[r2SCAN meta-GGA] Cu in Fm-3m, Ti-B pair (Ti on Cu's site and interstitial B), 108-site supercell, 2.59 Å apart, sharing 3 host neighbours, B beside 6 Cu: change in total relaxation volume on association of the two defects = 0.0 Å³, max. displacement of a matrix atom = 0.34 angstrom, q_Bader(Ti) = 1.43 e, minimum Ti-Cu distance = 2.60 angstrom, off-centre shift of titanium relative to its lattice site = 0.16 angstrom, q_Bader(B) = -0.35 e